Compound	Space group	Case	Theory	Result
Mg2Hf4CN	P-3m1	-	GGA-PBEsol	ΔH_f -0.7 eV/atom
BaCuSn2Ge	I4mm	-	GGA-PBEsol	C33 98.08 GPa; C44 41.16 GPa; max. Γ phonon freq. (computed cell) 201.9 cm-1; formation energy referenced to the I4mm phases of BaCuSn3 and BaCuGe3 7.565 meV per atom; polycrystalline Poisson's ratio ν (Hill average) 0.267; polycrystalline P-wave velocity 3.863 km/s
ordered Hf0.5Zr0.5O2	P21/m	-	GGA-PBEsol	theoretical minimum direct band gap 4.449 eV
Tl2MoO2S2	C2/c	using the K2MoO2S2 cell parameters	GGA-PBEsol	theoretical minimum direct band gap 1.801 eV